Simulation summary

Compound  Symmetry  Case  Method  Remark  Result
magnesium cadmium zinc sulfide (Mg3CdZn2S6)  R3m  P replacing S (P_S) (site 5 of 6), 1 in 18  HSE06  doubtful  net spin magnetisation per cell 0.000 Bohr magnetons; highest spin moment of any atom 0.000 Bohr magnetons
magnesium zinc nitride (Mg5ZnN4)  Pmmn  S replacing N (S_N) (6-fold site), 1 in 16  PET-OMat-S (machine-learned potential)  -  ΔE_sub -0.28 eV
Mg4HfZrTi2O12  R3  -  TPSS  -  direction-averaged hole mass m_h (harmonic mean) 3.177 mₑ
Ti-Nb-Sn compound Ti2NbSn  Ama2  (110) face, 6.4 Å film  HSE06  doubtful: it includes the strain energy of another functional's geometry  E_surf 1.84 J m⁻²
HgSn3SbAs  P21/m  -  r²SCAN  -  volume 26.9 Å3/atom
Cs2TeO2F4  C2/m  -  PBEsol  without LO-TO splitting  ω_max(Γ) 807 cm-1
PuO2  Fm-3m  F substituting for O, 1 in 16  HSE06  doubtful: it includes the strain energy of another functional's geometry  ΔE_sub -4.76 eV
hafnium tetrachloride  P2/c  -  r2SCAN+D3(BJ)  -  average bond length from Hf to its 6 closest atoms 2.468 Å
Sr-Ca-Zn compound Sr3CaZn2  -  (110) slab, about 8 Å thick  r²SCAN  -  computed energy gap 0.00 eV
thallium cobalt bismuth chloride (TlCoBiCl6)  P312  (11-20) face, 6.7 Å film  r2SCAN+rVV10  doubtful: it includes the strain energy of another functional's geometry  E_surf 0.13 J m⁻²
PtPd3P  C2/m  -  r²SCAN  -  electronic density of states near the Fermi level (within about 0.4 eV) 0.452 states/eV per atom
hafnium vanadium nitride (Hf4VN4)  I4/m  (110) face, 9.8 Å film  PBEsol  -  E_surf 2.97 J m⁻²
Ta-Nb-In compound TaNb6In  Pm-3  Ge replacing In (Ge_In), 1 in 4  MACE-MPA-0 (machine-learned potential)  -  ΔE_sub -1.19 eV
YHBrI  R3m  two-dimensional crystal, 2 layers  rev-vdW-DF2  -  computed energy gap 3.12 eV
InAl3As3Sb  Cm  (010) face, 4.2 Å film  r2SCAN+D3(BJ)  -  ionization potential 5.64 eV
Hg2Zn3Se3Te2  R3m  (11-20) surface, 8.5 Å film  AM05  -  ionization potential 5.23 eV
potassium sodium phosphide (KNa2P)  Fm-3m  (110) face, 12.7 Å film  LDA  doubtful: it includes the strain energy of another functional's geometry  E_surf 0.57 J m⁻²
Au-Ag-In compound Au3Ag3In2  P3m1  -  PET-OMat-S (machine-learned potential)  -  volume 19.9 Å3/atom
strontium orthosilicate  P21/m  (100) face, 10.4 Å film  HSE06  -  computed energy gap 4.65 eV
anti-Th3P4-type Gd4Sb3  -  -  PBEsol  -  electronic density of states near the Fermi level (within about 0.4 eV) 3.055 states/eV per atom; spin polarization near the Fermi level -76.14 %; highest spin moment of any atom 7.239 Bohr magnetons
indium copper bismuth antimonide (In2Cu2BiSb)  P-4m2  -  PBEsol  doubtful  electronic density of states near the Fermi level (within about 0.4 eV) 0.492 states/eV per atom
titanium vanadium germanide (Ti4VGe3)  I4/mcm  -  r²SCAN  -  electronic density of states near the Fermi level (within about 0.4 eV) 0.778 states/eV per atom
Sc5TiIn6  Immm  (001) surface, 13.3 Å film  r²SCAN  -  magnetization M 0.24 Bohr magnetons per atom
Ti3Ir2Si3  Cmcm  neutral Si vacancy (next to 2 Ir and 7 Ti), 48-atom cell, from the pure elements  r2SCAN+SOC  doubtful: it includes the strain energy of another functional's geometry  formation energy 3.79 eV
TiZrCN  R3m  neutral Ti vacancy, 28-atom cell  r²SCAN  -  mean outward NN displacement Δr around the defect 0.135 Å; displacement d_max of the most displaced host atom 0.152 Å
Lu4Se3S  Pm-3m  neutral Lu vacancy (V_Lu) (next to 6 Se), 32-atom cell, from the pure elements  HSE06  doubtful: it includes the strain energy of another functional's geometry  formation energy -0.82 eV
hexagonal cesium tetrafluoroaluminate  -  Ga replacing Al (Ga_Al), 1 in 6  rMS-RPBEl  doubtful: it includes the strain energy of another functional's geometry  ΔE_sub 3.70 eV
gold gallium antimonide (Au4Ga3Sb3)  P3m1  In replacing Au (In_Au) (site 3 of 4), 1 in 12  HSE06  -  ΔE_sub 0.81 eV
GaAlNAs  Pmn21  (100) face, 6.9 Å film  HSE06  -  CBM depth below vacuum 3.49 eV
Hg2Zn4SeTe5  Cm  neutral antisite Te on the Hg sublattice (Te_Hg) (next to 2 Se and 2 Te), 36-atom cell, from the pure elements  PET-OMAD-S (machine-learned potential)  -  formation energy 1.70 eV
ZrTeS4  -  two-dimensional crystal  LDA  -  ionization potential 6.31 eV
TaVRuAl  F-43m  -  PET-OMat-S (machine-learned potential)  -  ΔE_f -0.39 eV per atom